{"formula": "Ti2Rh4Ni2B", "sg": "I4/mmm, No. 139", "xc": "GGA-PBEsol", "average volume per atom [Å³ per atom]": 12.4}
{"formula": "MnCo6P4", "sg": "P-6m2, No. 187", "case": "neutral Co vacancy (VCo) (11-fold site), pure-element reservoirs, 33-atom supercell", "xc": "GGA-PBEsol", "defect formation enthalpy ΔH_f [eV]": 1.37}
{"formula": "MgNi2Al", "sg": "P4/mmm", "case": "(110) surface, 6.1 Å film", "xc": "HSEsol", "electronic density of states near the Fermi level (within about 0.2 eV) [states/eV per atom]": 0.432}
{"formula": "Al5P3As2", "case": "(010)-oriented slab, thickness ≈ 8 Å, indexed as {110} in the underlying cubic cell, Sb substituted for the outermost As", "xc": "HISS", "electron affinity χ [eV]": 4.18}